{"formula": "NiSi2", "sg": "Fm-3m", "case": "under uniaxial strain of -1.5% in the [001] direction", "xc": "DFT (r2SCAN)", "wavenumber of the lowest-lying optical phonon at the Brillouin zone centre (negative if imaginary) [cm^-1]": 319.8}
{"formula": "Ni3Ag3GaBi", "sg": "Pmm2", "xc": "PET-OMat-S (machine-learned potential)", "wavenumber of the lowest-lying optical phonon at the Brillouin zone centre (negative if imaginary) [cm^-1]": 49.74}